Simulation summary

At the PBEsol level, the (001) surface of Li4RhH4 in I4/m (6.0 Å film) shows a work function φ of 3.21 eV.